First-principles data

| Crystal | Case | Method | Remark | Reaction energy for dissociation at 0 K [eV] |
|---|---|---|---|---|
| gas-phase dissociation Sn(NHMe)(NEtMe)⁻ → Sn(NEtMe) + NHMe⁻ | - | ωB97M-V//ωB97X-D3(BJ) | not checked against measurements | 2.78 |
| gas-phase dissociation Sn(OH)(dmap)⁺ → Sn(dmap) + OH⁺ | dmap: 1-dimethylamino-2-propoxo | ωB97M-V//ωB97X-D3(BJ) | not checked against measurements | 9.30 |